DFT results

## anatase titanium dioxide (I41/amd), Ni_Ti, charge -2, spin 1, about D2d symmetry
DD-PBE0 on HSE06 geometries results
total nickel spin population: 1.69 electrons
total oxygen spin population: 0.24 electrons
total titanium spin population: 0.07 electrons